Calculated properties

crystal & case & functional & remark & quadrupole coupling C_Q of ¹⁷O [MHz] \\
\hline
amorphous InGaZnO4 (cooled at 3 K/ps) & O atom (bonded to 1 In, 1 Ga and 1 Zn; 3.40 Å from the defect) at an O vacancy (charge 0; the missing O was bonded to 1 Ga and 2 Zn; nearest metals Ga at 1.4 Å, Zn at 1.8 Å, Zn at 1.9 Å, Ga at 2.9 Å and Ga at 3.0 Å) & HSE06 on r²SCAN geometries & such values missed their lab check; a learned potential made the glass & -4.94 \\